DFT results

According to PBEsol, Ba6SnSiO10 (I-42m) has a conduction-band effective mass of 0.57 m_e.
At the PBE level, neutral Vac_Ga (site 1 of 4) in Ga2AlN3 (Cm) (24-atom cell, from the pure elements) (remark: doubtful: it includes the strain energy of another functional's geometry) shows a defect formation energy of 7.2 eV.
At the LDA level, the (001) facet of C49-TiSi2 (7.2 Å film) shows a surface formation energy of 2.0 J m-2.
According to HSEsol, a 2D slab of BiSbTe3 has an ionization potential of 5.5 eV.
At the r2SCAN level, the (110) facet of TaMoCo2 (Pmmm) (4.3 Å film) (remark: doubtful: it includes the strain energy of another functional's geometry) shows a surface formation energy of 2.6 J m-2.
According to PBEsol, BAlAsSb (Cm) has a D(E) averaged from about 0.4 eV below to about 0.4 eV above E_F of 0.090 states/eV per atom and a maximum zone-centre phonon frequency ω_max of the modelled cell of 585.2 1/cm.
At the HSEsol level, the (110) facet of CdSiBi2 (I-42d) (11.5 Å film) shows an electron affinity of 4.1 eV.
According to PBE, Ga_Fe (next to 4 Fe, 4 Ni and 4 Pt) in Fe3Pt2Ni3 (P-4m2) (8.33% Ga) has a length of lattice vector a of 3.690 angstrom, a c-axis lattice parameter of 7.448 angstrom, a doped-site bond distance d_avg, averaged over the 12 nearest neighbours of 2.650 angstrom and a change in cell volume per atom of 0.436 %.
According to r2SCAN, neutral Vac_Li (site 1 of 2) in Li2CuMoWO8 (P1) (26-atom cell, from the pure elements) has a defect formation energy of 5.0 eV.
According to HSE06, the (110) facet of rock-salt CdO (6.7 Å film) has an ionization potential of 5.7 eV.
According to PBEsol, a neutral V-on-Nb antisite in NbVN2 (Pmm2) (32-atom cell) has a D(E) averaged from about 0.4 eV below to about 0.4 eV above E_F of 0.186 states/eV per atom.
According to PBEsol, a neutral Mo vacancy in MoWSi4 (Cmmm) (36-atom cell) has a D(E) averaged from about 0.4 eV below to about 0.4 eV above E_F of 0.126 states/eV per atom.
According to r2SCAN, TaNbTc2 (Fm-3m) (remark: doubtful: it includes the strain energy of another functional's geometry) has a formation energy of -0.5 eV atom⁻¹.
At the PBEsol level, a (0001) surface slab of In (about 8 Å thick, with Ge for the outermost In) shows a work function φ of 4.6 eV.
According to r2SCAN, a 2D slab of LiNH2O3 (P2_1/c) (2 layers) has an ionization potential of 6.0 eV.
According to PET-OMAD-S (machine-learned potential), neutral Vac_Pt in BaPtSi3 (I4mm) (25-atom cell, from the pure elements) has a defect formation energy of 3.5 eV.
At the rev-vdW-DF2 level, the (11-20) facet of CdZn4Se5 (R3m) (8.2 Å film) (remark: doubtful: it includes the strain energy of another functional's geometry) shows a surface formation energy of 0.4 J m-2.
At the HSE06@PBE level, a 2D slab of GaTe (R3m) (1 layer) shows an ionization potential of 5.6 eV. Experimentally, GaTe (C2/m) has an ionisation energy of 4.95 eV.
According to PBEsol, neutral Ge_i in GeSi3 (R3m) (under +1% of biaxial strain in the (0001) plane ({111} on the underlying cubic axes), 52-atom cell, Si-rich) (remark: doubtful) has a defect formation energy of 3.1 eV.
At the PET-MAD-S 1.6 (machine-learned potential) level, the (001) facet of HfTa2C3 (Immm) (9.6 Å film) shows a surface formation energy of 3.9 J m-2.
At the vdW-DF-cx level, Na2Au (I4/mcm) (remark: doubtful: it includes the strain energy of another functional's geometry) shows a formation energy of -0.2 eV atom⁻¹.
At the r2SCAN level, the (101) facet of ThCr2Si2-type BaRu2As2 (7.8 Å film) shows a work function φ of 4.2 eV.
According to revPBE, SnSi3S8 (C2) has a calculated energy gap of 2.1 eV.
According to HSEsol, a sheet of GeSe (under +0.75% of biaxial strain in its plane) has an electron affinity of 4.2 eV.
According to HSE06@PBE, the (100) surface of Al3P2As (Pmn21) (5.9 Å film) has an ionization potential of 5.9 eV.
At the r2SCAN level, the (11-20) facet of HfMoN2 (P-6m2) (5.4 Å film) shows a calculated energy gap of 0.0 eV.
At the PBE level, neutral Vac_N in HfNbCN (R3m) (28-atom cell) shows a D(E) averaged from about 0.4 eV below to about 0.4 eV above E_F of 0.348 states/eV per atom.
At the r2SCAN level, Cd_Al (site 2 of 4) in InAl2N3 (P3m1) (1 in 12) shows a total magnetization of the cell of 0.996 Bohr magnetons and a maximum local spin moment of 0.401 Bohr magnetons.
According to SevenNet-0 (machine-learned potential), Li4TeSeO8 (Amm2) has an atomic volume of 12 Å3/atom.
According to RPBE, the (010) facet of HfTiSi2 (Pmc2_1) (15.4 Å film) has a D(E) averaged from about 0.2 eV below to about 0.2 eV above E_F of 0.623 states/eV per atom.
According to PET-MAD-S 1.6 (machine-learned potential), the (100) facet of Cu2Zn (C2/m) (7.9 Å film) has a surface formation energy of 1.6 J m-2.
According to PBEsol, neutral Vac_Si (site 1 of 2) in Mg4SnGeSi2N8 (P1) (32-atom cell) has a total magnetization of the cell of 2 Bohr magnetons and a maximum local spin moment of 0.547 Bohr magnetons.